With DFT (r2SCAN), we obtain for Cr3 Mg1 N4 in P2₁/m, #11 a bulk modulus of 246 GPa.

With hybrid DFT (HSE06), we obtain for B2 Be1 Ge2 O8 in I4₁/acd, #142 a theoretical band gap of 6.35 eV.